Sc2Si4O11 (P-1) (ε = +1.6% along [100], all other strain components zero) was studied in r²SCAN+rVV10 (remark: doubtful), where its reciprocal of the direction-averaged inverse hole effective mass equals 5.614 m₀.

Zn4Sn3SiP8 (C2) was studied in DFT (r2SCAN), where its reciprocal of the direction-averaged inverse hole effective mass equals 0.230 m₀.

KNaThCl6 (Cm) (on the lattice of KNaPuCl6) was studied in DFT (r2SCAN) (remark: doubtful), where its reciprocal of the direction-averaged inverse hole effective mass equals 2.845 m₀.

Within LAK, Ca3HfTiO7 (I4mm) (at 4 gigapascals) is found to have a reciprocal of the direction-averaged inverse hole effective mass of 1.355 m₀.

Within DFT (r2SCAN), Cu2HfSe3 (C2/m) (remark: doubtful) is found to have a reciprocal of the direction-averaged inverse hole effective mass of 0.519 m₀.

C10H7As3 (P-1) was studied in rVV10, where its reciprocal of the direction-averaged inverse hole effective mass equals 1.062 m₀, its G_H equals 3.81 GPa, its Young's modulus (Voigt–Reuss–Hill average) equals 10.32 GPa and its Hill-averaged Poisson ratio equals 0.352.

KAu2P (I-42d) (+1.5% (001) biaxial strain) was studied in TPSS (remark: doubtful), where its reciprocal of the direction-averaged inverse hole effective mass equals 0.300 m₀, its strain energy equals 0.921 meV/atom and its avg. in-plane stress (+ = tension) equals 0.312 GPa.

Within HSE06+D3(BJ), C16H10HgN4O2 (P-1) (at 4 gigapascals) (remark: doubtful) is found to have a reciprocal of the direction-averaged inverse hole effective mass of 1.268 m₀.